Simulation summary

C15H12N2O4S [P-1] by HSE → calculated min. direct gap 2.40 eV, calculated SOC-corrected band gap 2.38 eV
Ti3Ta3Sn2 intermetallic [Pmm2] by r²SCAN → N(EF) including spin-orbit coupling 0.84 per eV per atom
Zn4NaAsP2 [R-3m] by r²SCAN → mh* (ab plane) 0.38 mₑ, c-axis hole effective mass 4.3 mₑ
barium cobalt germanide Ba3Co4Ge4 [I-43m] by r²SCAN → total magnetic moment per atom 0.17 μB per atom
Ti8InBi2 intermetallic [C2/m] by r²SCAN → mean net atomic charge of Ti from Bader analysis 0.50 e, mean net atomic charge of In from Bader analysis -1.21 e, mean net atomic charge of Bi from Bader analysis -1.41 e
Ca2Ni3CuSi2 [P3m1] by r²SCAN → stiffness matrix element C11 219 GPa, stiffness matrix element C12 76.3 GPa, stiffness matrix element C13 27.5 GPa, stiffness matrix element C33 124 GPa, stiffness matrix element C44 22.4 GPa, stiffness matrix element C14 -0.2 GPa
Ni2SrGeP [I4mm] by r²SCAN → Re(ε) at 633 nm -5.4, ε2 at 633 nm 13
Ca2ScRh5Ge2 [P4/mbm] by r²SCAN → occupation n_3d per Sc atom 1.7, occupied Sc 3d band center relative to the Fermi level -2.07 eV, occupation n_4d per Rh atom 8.6, occupied Rh 4d band center relative to the Fermi level -2.37 eV, occupation n_4s per Ge atom 1.4, occupied Ge 4s band center relative to the Fermi level -9.66 eV
LaPtCu4 intermetallic [P-6m2] by r²SCAN → La-site Vzz 15.1 ×10²¹ V/m², electric field gradient asymmetry η at the lanthanum nucleus 0.00, magnitude of the La quadrupole coupling constant 75.4 MHz, La NQR frequency ν_NQR (highest line) 16.2 MHz
ScHf7Zr2 intermetallic [Cmmm] by r²SCAN → Sc 3d PDOS at EF (states/eV/Sc atom) 0.69, Hf 5d PDOS at EF (states/eV/Hf atom) 0.77, Zr 4d PDOS at EF (states/eV/Zr atom) 0.80
Zr3MnNi8 [R3m] by r²SCAN → Mn-site Vzz -0.70 ×10²¹ V/m², electric field gradient asymmetry η at the manganese nucleus 0.00, magnitude of the Mn quadrupole coupling constant 5.56 MHz, Mn NQR frequency ν_NQR (highest line) 1.67 MHz
niobium iron boride NbFeB4 [Pbam] by r²SCAN → density of states at the Fermi level 0.36 per eV per atom